At the RPBE + a Boltzmann size-effect model level, LuPdAl (space group P-62m) (averaged over orientations, single crystal with fully diffuse surfaces) (remark: not checked against measurements; its bulk resistivity comes from a calculation that missed its lab check; the phonons aren't converged; the lattice has imaginary phonons at 295 K in one or more functionals) shows a square-wire resistivity at 295 K (5 nm wide) of 63.7 μΩ cm, a square-wire resistivity at 295 K (10 nm wide) of 47.2 μΩ cm, a square-wire resistivity at 295 K (20 nm wide) of 39.2 μΩ cm and a square-wire resistivity at 295 K (50 nm wide) of 34.7 μΩ cm.
At the r²SCAN + a Boltzmann size-effect model level, nickeline (NiAs) (space group P63/mmc) ((0001) top surface, current along [11-20], single crystal with fully diffuse surfaces) (remark: not checked against measurements; its bulk resistivity comes from a calculation that missed its lab check; the lattice has imaginary phonons at 295 K in one or more functionals) shows a square-wire resistivity at 295 K (5 nm wide) of 35.6 μΩ cm, a square-wire resistivity at 295 K (10 nm wide) of 24.9 μΩ cm and a square-wire resistivity at 295 K (20 nm wide) of 19.7 μΩ cm.
According to r²SCAN + a Boltzmann size-effect model, titanium monoboride (space group #62) ((100) top surface, current in that plane and perpendicular to [010], single crystal with fully diffuse surfaces) (remark: not checked against measurements; its bulk resistivity comes from a calculation that missed its lab check) has a square-wire resistivity at 295 K (5 nm wide) of 56.8 μΩ cm, a square-wire resistivity at 295 K (10 nm wide) of 38.6 μΩ cm and a square-wire resistivity at 295 K (20 nm wide) of 29.8 μΩ cm.
At the r²SCAN + a Boltzmann size-effect model level, CuNi₂Ti (space group #59) ((011) top surface, current along [100], single crystal with fully diffuse surfaces, with the a axis shorter than b) (remark: not checked against measurements; its bulk resistivity comes from a calculation that missed its lab check) shows a square-wire resistivity at 295 K (5 nm wide) of 29.2 μΩ cm, a square-wire resistivity at 295 K (10 nm wide) of 19.3 μΩ cm and a square-wire resistivity at 295 K (20 nm wide) of 14.4 μΩ cm.